Simulation summary

1. Cu$_{15}$In$_4$ in P4/mmm: r2SCAN+rVV10 average DOS within approximately ±0.4 eV of the Fermi level 0.298 states/eV per atom
2. Ag6Al in R-3, neutral Ag-on-Al antisite, 28-atom cell: MVS average DOS within approximately ±0.4 eV of the Fermi level 0.264 states/eV per atom